clean TiN (100) facet, reaction imidazole → N2C3H3* + H* (by N-H scission, with the H going to the surface's N), 1.16 nm² of surface per supercell; r²SCAN+rVV10; Bader charge of the reacting Ti atom at the transition state 1.83 e; Bader charge of the reacting H atom at the transition state 0.49 e